Simulation summary

Task: estimate the DFT (PBEsol) result for BeZn3Te4 (beryllium zinc telluride) (space group P-43m) (-0.75% biaxial strain in the (111) plane) (remark: without LO-TO splitting).
Answer: highest zone-center phonon frequency 439 cm⁻¹